First-principles data

| compound | space group | system | expt. | method | remark | result |
|---|---|---|---|---|---|---|
| La5SiTe4 | I4/m | (001) surface, 12.7 Å film | - | DFT (PBEsol) | - | work function 3.00 eV |
| LaSc2Al3 | P4/mmm | - | - | MACE-MPA-0 (machine-learned potential) | - | lowest optical phonon at the zone centre (negative if imaginary) 93.46 cm⁻¹ |
| Ti2CuAl | P21/m | (001) surface, 22.5 Å film | - | DFT (PBEsol) | - | density of states within about 0.2 eV of the Fermi level 1.041 states/eV per atom |
| Zr₂PdNi₃In₂ | P-4m2 | - | - | optB88-vdW | - | density of states within about 0.4 eV of the Fermi level 0.709 states/eV per atom |
| (100) MgSeO₄ surface | I-4 | t_film = 8.1 Å | - | DFT-LDA | - | computed smallest direct gap 4.021 eV |
| YAsTe | Pnma | - | - | DFT (PBEsol) | - | lattice constant a 17.80 Å; lattice constant b 4.038 Å; lattice constant c 4.021 Å; density 6.699 g/cm³; mean distance to the nearest neighbour 2.960 Å; shortest distance between two atoms 2.815 Å |
| MnPbTeO₆ | P312 | neutral Fᵢ, 27-atom supercell | - | r2SCAN meta-GGA | not the ground state | largest shift of a host atom 0.497 Å |
| InAl₅P₃Sb₃ | P3m1 | Zn_In, on 1 of 4 sublattice sites | - | TPSSh | doubtful | net spin moment of the cell 0.000 μB; largest spin moment on one atom 0.000 μB |
| (11-20) Sc₆TeO₁₂ surface | R-3 | t_film = 9.2 Å | - | HSE06 hybrid DFT | - | mean distance to the nearest neighbour 1.958 Å; distance between the film's outermost nuclei 8.318 Å; shortest distance between two atoms 1.870 Å |
| zincblende HgSe | F-43m | - | band gap = 0.0 eV (zero-gap material) | revM11 | - | computed band gap 3.34 eV |
| (10-10) alpha-UO₃ surface | P-3m1 | t_film = 9.8 Å | - | SevenNet-0 (machine-learned potential) | - | surface energy 0.47 J/m2 |
| ZrMoZn4 | F-43m | neutral Zn-on-Zr antisite, 24-atom cell | - | vdW-DF-cx | - | density of states within about 0.4 eV of the Fermi level 0.724 states/eV per atom |